SrZnAl3 (space group I4mm)
functional: linear response in r²SCAN
λep (r2SCAN): 0.27

tetragonal In3ZnSr (space group I4mm, No. 107)
functional: linear response in r²SCAN
λep (r2SCAN): 0.29

tetragonal Al3PtBa (space group I4mm, No. 107)
functional: linear response in r²SCAN
λep (r2SCAN): 0.49